Simulation summary

Within AMSET without the carriers' screening of phonons (r2SCAN's bands fitted to HSE06's, with spin-orbit coupling), rhombohedral CdGaPS in No. 160 is found to have an n-type carrier mobility at 900 K computed with AMSET of 117 cm²/(V s), a peak n-type thermoelectric power factor S²σ at 900 K from AMSET of 9.6 μW/(cm K²), a Seebeck coefficient calculated with AMSET at 900 K and an electron concentration of 10¹⁹ cm⁻³ of -215 μV/K, a peak n-type ZT at 900 K with an assumed lattice thermal conductivity of 0.46, an electron mobility μe at 900 K along the second-highest-mobility axis (AMSET) of 122 cm²/(V s) and an intrinsic electron–polar-phonon scattering rate at 900 K of 75.9 per ps.

Within r2SCAN, cubic Ac4Ir6O19 in No. 197 is found to have a V/N of 13.4 Å³ per atom.

Rb2CrO4 in Pnma was studied in r2SCAN, where its theoretical density equals 3.68 g/cc, its E_hull (compound itself excluded from the hull) equals -193 meV atom⁻¹ and its E_coh per atom equals 4.48 eV atom⁻¹. In experiments on it, the density is 3.518 g/cm³ (298 K).

Within r2SCANh, monoclinic In2Sn3S7 in No. 11 is found to have a formation energy of -0.56 eV atom⁻¹.

orthorhombic FeNiAl5 in No. 38 was studied in r2SCAN, where its plasma energy ħω_p (r2SCAN) equals 1.90 eV, its electrical resistivity of a square nanowire 8 nm wide at 300 K (r2SCAN) equals 69.7 μΩ cm, its phonon-limited resistivity at 77 K from the Ziman formula (r2SCAN) equals 5.44 μΩ cm, its τ_Drude (300 K, r2SCAN) equals 27.2 fs, its phonon-limited (1/ρ)(dρ/dT) at T = 300 K from r2SCAN equals 0.391 % per K and its resistivity anisotropy ρ_max/ρ_min (r2SCAN) equals 2.36.

V3Te4 in C2/m was studied in r2SCAN+rVV10 (remark: the magnetic order is undecided), where its magnetic moment per atom equals 0.00 μ_B/atom.

the rhombohedral NaPbF3(12-32) surface in No. 161 was studied in r2SCAN, where its surface energy per unit area equals 0.39 J m⁻².

LiScS2 in R-3m was studied in r2SCAN, where its theoretical density equals 2.69 g/cc, its E_hull (compound itself excluded from the hull) equals -84 meV atom⁻¹ and its E_coh per atom equals 4.90 eV atom⁻¹.

Within MPB, on r2SCAN with the gap of HSE06, MgTiN2 in R-3m is found to have a minimum center-to-center spacing of two waveguides at a wavelength of 1310 nm of 978 nm.

Gd3ScO6 in Cmc21 was studied in r2SCAN+rVV10, where its formation energy equals -3.77 eV atom⁻¹.

Within HSE06, triclinic RbCdGeAs2 in No. 2 is found to have a calculated Eg of 1.35 eV.

monoclinic Ag4GeTe4 in No. 14 was studied in r2SCAN, where its theoretical density equals 6.34 g/cc, its E_hull (compound itself excluded from the hull) equals 15 meV atom⁻¹ and its E_coh per atom equals 2.80 eV atom⁻¹.

Within r2SCAN, orthorhombic ScInS3 in No. 36 is found to have a V/N of 24.1 Å³ per atom.

Within r2SCAN, Bi24O33(PO4)2 in P222 is found to have a shear modulus of 29 GPa and a Young's modulus (Y) of 74 GPa.

Within r2SCAN, monoclinic La4AgTe3 in No. 13 is found to have a shear modulus of 22 GPa and a Young's modulus (Y) of 58 GPa.

Within Boltzmann transport at a constant relaxation time (r2SCAN's bands fitted to HSE06's, with spin-orbit coupling), orthorhombic MgZn2Te3 in No. 44 (temperature: 900, bands: hse06, doping: 20) is found to have a constant-relaxation-time thermoelectric power for 10²⁰ electrons/cm³ at 900 K of -151 μV/K, an electron conductivity effective mass m*c (n = 10²⁰ cm⁻³, T = 900 K) of 0.26 m₀, a Fermi surface complexity factor at 900 K for an electron concentration of 10²⁰ cm⁻³ of 2.3, a power factor S²σ at optimal electron doping at 900 K for a relaxation time of 10 fs of 60.9 μW/(cm K²), a maximum n-type power factor along the best axis at 900 K (τ = 10 fs) of 94.1 μW/(cm K²) and a best-to-worst-axis S²σ ratio at 900 K, at the electron concentration that maximises the best-axis S²σ of 2.1.